DFT results

At the r2SCAN+U level, BaSr3Co4O12 (P1) shows an elastic stiffness constant C11 of 244 GPa, an elastic stiffness constant C12 of 21.6 GPa, an elastic stiffness constant C13 of 40.7 GPa, an elastic stiffness constant C22 of 157 GPa, an elastic stiffness constant C23 of 58.6 GPa and an elastic stiffness constant C33 of 157 GPa.